First-principles data

Crystal  Space group  Case  Theory  Remark  Result
monoclinic ordered Sr₂AsCl₀.₅Br₀.₅  P2/m  +1% biaxial strain in the (100) plane  rev-vdW-DF2  -  strain energy per atom 1.259 meV/atom; average in-plane stress (σxx + σyy)/2 (tensile > 0) 0.623 GPa
Sn3PbO8  Pm  -  PBEsol  -  harmonic mean of the directional hole effective masses 1.901 m₀; arithmetic mean of the Voigt and Reuss shear moduli 52.30 GPa; E_VRH 136.3 GPa; highest zone-center phonon frequency of the computed cell 610.9 1/cm; ΔH_mix relative to PbO₂ (Pnma) and SnO₂ (Pnma) 9.872 meV/atom; Voigt-Reuss-Hill Poisson ratio ν_VRH 0.303
tetragonal Fe₂PtPd  P4/mmm  +2.4% biaxial strain in the (001) plane  vdW-DF  -  total magnetic moment per atom 1.70 μ_B/atom
trigonal YZr₂N₃  P3̄m1  -  r²SCAN  -  resistivity ρ at 300 K 19.3 μΩ·cm
orthorhombic copper(I) dicyanamide (CuC₂N₃)  Cmcm  +2% biaxial strain in the (010) plane  r²SCAN+D3(BJ)  -  strain energy per atom 1.693 meV/atom; average in-plane stress (σxx + σyy)/2 (tensile > 0) 1.099 GPa
tetragonal ordered TiTaSe₀.₇₅S₀.₂₅  I4mm  -  vdW-DF3-opt2  -  ΔHf -0.84 eV/atom
monoclinic ordered Ag₂GeTe₂.₅S₀.₅  Cm  -  HSE06  -  volume 29.9 Å^3/atom
monoclinic OsTlOCl₄  C2/m  +3% biaxial strain in the (100) plane  r²SCAN+rVV10  -  distance from osmium to the furthest atom in its first coordination sphere 1.896 Å; (100) out-of-plane strain -2.892 %
Ca6Ni3Pd2Rh  Immm  -  r²SCAN-L  -  volume 20.5 Å^3/atom
MgCdZnTe3  R3m  -  LDA  -  wavenumber of the lowest-lying optical phonon at the Brillouin zone centre (negative if imaginary) 27.34 1/cm
trigonal ScTlGeCl₆  P312  -  PBEsol  -  c13 13.68 GPa; c33 16.30 GPa; c44 8.05 GPa; Voigt-Reuss-Hill Poisson ratio ν_VRH 0.353; longitudinal sound speed in the polycrystalline material 2.819 km/s; transverse elastic wave velocity in the polycrystal 1.344 km/s
MnCo2AgN  P4/mmm  -  r²SCAN  -  total magnetic moment per atom 1.37 μ_B/atom
orthorhombic gold(II) fluoride (AuF₂)  Cmce  +2% uniaxial strain along [001]  r²SCAN+D3(BJ)  doubtful  wavenumber of the lowest-lying optical phonon at the Brillouin zone centre (negative if imaginary) -110.2 1/cm
kesterite Cu2CdGeSe4  I-4  -  LDA  -  wavenumber of the lowest-lying optical phonon at the Brillouin zone centre (negative if imaginary) 54.85 1/cm
monoclinic ordered PbGe₀.₅Si₀.₅Te₄  C2/m  -  r²SCAN  -  wavenumber of the lowest-lying optical phonon at the Brillouin zone centre (negative if imaginary) -59.77 1/cm
trigonal Ga₂AlBP₄  P3m1  +1.5% biaxial strain in the (10-10) plane  PET-MAD-S 1.6 (machine-learned potential)  -  wavenumber of the lowest-lying optical phonon at the Brillouin zone centre (negative if imaginary) 78.40 1/cm